DFT results

When the calcium scandium nickel arsenide CaScNi2As2 (P-3m1) (on the lattice of CaYNi2As2) is calculated with PBEsol (remark: doubtful), the phonon-induced electrical resistivity in the c direction at 300 K is 438.7 μΩ-cm.
When ordered Zr0.5Ti0.5N (C2/m) is calculated with r2SCAN+rVV10, the atomic volume is 10.7 Å3/atom.
We ran SG4 on the gold scandium sulfide AuScS2 (R-3m) and found that its lowest zone-center optical phonon frequency (negative if imaginary) is 71.72 1/cm.
When the gold vanadium oxide AuVO3 (R-3) is calculated with MACE-MPA-0 (machine-learned potential), the atomic volume is 12.6 Å3/atom.
When the Ca-La-Ni-Cu compound CaLaNiCu (Amm2) (-4.5% uniaxial strain along [001], other dimensions held) is calculated with PET-OMAD-S (machine-learned potential) (remark: doubtful: it relaxed to a cell whose proportions differ from the given one's by over 8%), the strain energy per atom is 10.86 meV/atom and the uniaxial stress σ (positive in tension) is -3.679 GPa.
When Zn2Mg2S3Te (R3m) (+1.5% biaxial strain in the (0001) plane, other dimensions held) is calculated with HSE06, the calculated smallest valence-to-conduction band gap at the same k-point is 1.264 eV, the strain energy per atom is 4.196 meV/atom and the direction-averaged in-plane stress σip (positive for tension) is 1.835 GPa.
We ran HSE06 on the Ta-Fe-In compound TaFe2In (Fm-3m) (remark: without LO-TO splitting) and found that its top zone-centre optical mode is 290 1/cm.
We ran PBEsol on Ge2Si3C2 (R3m) (at 2 GPa) (remark: without LO-TO splitting) and found that its top zone-centre optical mode is 777 1/cm.
We ran HSE03 on MnAlIn (Imma) (remark: not the ground state) and found that its average DOS within approximately ±0.4 eV of the Fermi level is 0.410 states/eV per atom, its spin polarisation of the electronic states near the Fermi level is -13.62 %, its modulus of rigidity (Hill average) is 34.54 GPa, its Young's modulus E in the Hill approximation is 84.30 GPa, its highest zone-center phonon frequency of the computed cell is 281.5 1/cm and its maximum site-projected spin moment is 3.955 μ_B.
We ran PBEsol on La2AsN (P4/mmm) and found that its volumetric mass density is 6.401 g/cm³, its average nearest-neighbor distance ⟨dNN⟩ is 2.871 Å, its lattice parameter a is 4.060 Å, its c lattice constant is 5.772 Å and its average distance from the La site to its 6 nearest neighbors is 2.876 Å.
We ran PBEsol on Mg3MoN4 (Pmn21) and found that its ΔEf is -0.88 eV/atom.
We ran r2SCAN+D3(BJ)-ATM+SOC on A15 Nb3Si (Pm-3n) and found that its average DOS within approximately ±0.4 eV of the Fermi level is 1.029 states/eV per atom.
When YPt2Au3 (Imm2) is calculated with HISS, the calculated energy band gap is 0.00 eV.
When TiCu2Al (Fm-3m) (+2% biaxial strain in the (110) plane, other dimensions held) is calculated with PBEsol (remark: without LO-TO splitting), the top zone-centre optical mode is 285 1/cm.
When Ar (Pm-3n) (at 6 GPa) is calculated with LDA (remark: without LO-TO splitting), the top zone-centre optical mode is 284 1/cm.
We ran r2SCAN on delafossite AgAlO2 (R-3m) (at 12 GPa) and found that its modulus of rigidity (Hill average) is 59.40 GPa, its Young's modulus E in the Hill approximation is 164.0 GPa, its elastic stiffness c11 is 399.7 GPa, its elastic stiffness c12 is 123.7 GPa and its elastic stiffness c13 is 102.4 GPa.
When the hafnium niobium vanadium carbide HfNbV2C4 (Pmm2) is calculated with r2SCAN, the atomic volume is 10.4 Å3/atom.
We ran r2SCAN on the Au-Sn-In compound Au3Sn2In (P-6m2) (remark: without LO-TO splitting) and found that its top zone-centre optical mode is 146 1/cm.
When ordered Sc0.5Al0.5N (P-4m2) (at 2 GPa) is calculated with r2SCAN, the atomic volume is 12.3 Å3/atom.
We ran EAM (force field) on the Pt-Ni-Pd compound Pt8NiPd (P4/m) (+1.6% biaxial strain in the (001) plane, other dimensions held) and found that its lowest zone-center optical phonon frequency (negative if imaginary) is 70.34 1/cm.
We ran PET-OMat-S (machine-learned potential) on the Co-Pt-Fe compound CoPt5Fe2 (I4/mmm) and found that its atomic volume is 14.3 Å3/atom.
When Sn4SSeTe2 (R-3m) is calculated with PET-MAD-S 1.6 (machine-learned potential), the lowest zone-center optical phonon frequency (negative if imaginary) is -46.97 1/cm.
When the Ti-Pd compound TiPd7 (I4/mmm) (+2.4% biaxial strain in the (100) plane, other dimensions held) is calculated with EAM (force field), the strain energy per atom is 17.29 meV/atom and the direction-averaged in-plane stress σip (positive for tension) is 7.119 GPa.
When the zirconium molybdenum nitride ZrMoN (Pmn21) is calculated with PBEsol, the compression modulus is 243 GPa.